Compound & Space group & System & Method & Remark & Result \\
\hline
Cu2 In1 S4 Tl1 & I-4, #82 & $\mathrm{Ti_{In}}$, 1/4 substitution & DFT-LDA & doubtful: it includes the strain energy of another functional's geometry & substitutional energy -1.21 eV \\
Cu1 Hf4 Zn3 & P4/mmm, #123 & - & PET-OMAD-S (machine-learned potential) & - & heat of formation -0.20 eV/atom \\
Ti4CoSn & P4/mcc & (101) surface, 6.0 Å film & r2SCAN+rVV10 & - & DOS near E$_{F}$ (about ±0.2 eV) 1.469 states/eV per atom \\
Al1 Au1 Ti1 & I4mm, #107 & (110) facet, 10.4-Å-thick slab & HSE06 hybrid DFT & - & calculated VBM–CBM gap 0.00 eV \\
In3 Mg1 Pd3 & R-3m, #166 & - & r2SCAN meta-GGA & - & a-axis lattice constant 9.114 angstrom; c 5.554 angstrom \\
Mo3 S4 Te4 V1 & Pm, #6 & $\mathrm{As_{Te}}$ (site 3 of 4), 1/8 substitution & rVV10 & - & DOS near E$_{F}$ (about ±0.4 eV) 0.606 states/eV per atom \\
Ag2 Co3 Cu3 & Cm, #8 & $\mathrm{V_{Co}}^{×}$ (next to 2 Ag, 4 Co and 6 Cu), calculated in a cell of 24 atoms & HSE12 & doubtful: the cells may be in different spin or electronic states, so their differences needn't come from the stated change & spin polarization near E$_{F}$ -14.57 %; total spin moment m$_{s}$ of the cell 15.58 μ_B; largest on-site spin moment 2.062 μ_B \\
Ag1 La1 Mo1 O8 W1 & I-4, #82 & - & GGA-PBEsol & doubtful & average electron effective mass 1.95 m_e \\
CsBrF6 & R-3m & (11-20) surface, 11.5 Å film & r2SCAN meta-GGA & - & ionization potential (IP) 8.22 eV \\
Co2 Fe2 Mn3 & R-3m, #166 & (11-20) facet, 4.8-Å-thick slab & vdW-DF3-opt1 & doubtful: it includes the strain energy of another functional's geometry & surface formation energy 3.40 J/m^2 \\
La2 Mg1 Si2 & P4/mbm, #127 & $\mathrm{Ba_{La}}$, 1/12 substitution & r2SCAN meta-GGA & doubtful: it includes the strain energy of another functional's geometry & substitutional energy 1.33 eV \\
Au3 Cu1 & Pm-3m, #221 & $\mathrm{Mo_{Au}}$, 1/24 substitution & HSE06 hybrid DFT & - & DOS near E$_{F}$ (about ±0.4 eV) 0.241 states/eV per atom; spin polarization near E$_{F}$ -10.16 %; total spin moment m$_{s}$ of the cell 3.582 μ_B; largest on-site spin moment 2.759 μ_B \\
Sb1 Zr2 & I4/mmm, #139 & (100) facet, 6.1-Å-thick slab & TM & - & calculated VBM–CBM gap 0.00 eV \\
LuF3 & Pm-3m & neutral F interstitial, 32-atom cell, Lu-rich & PET-OMat-S+D3(BJ) (machine-learned potential) & - & formation energy 4.84 eV \\
cotunnite hafnia & Pnma, #62 & (010) facet, 4.9-Å-thick slab & HSE06 hybrid DFT & - & surface formation energy 0.91 J/m^2 \\
C6 Nb1 Ti5 & P2/m, #10 & $\mathrm{Nb_{Ti}}^{×}$ (site 2 of 3), calculated in a cell of 24 atoms & r2SCAN meta-GGA & - & DOS near E$_{F}$ (about ±0.4 eV) 0.233 states/eV per atom \\